- Mo2CrPtN (P4/mmm): LDA ΔH_f -0.47 eV atom⁻¹
- TaS2 (Fmm2), started as Fmm2: HSE06+D3(BJ) ΔH_f -1.27 eV atom⁻¹ [measured: TaS2 (phase not stated): formation enthalpy -354 kJ/mol, or -1.223 eV/atom (298.15 K)]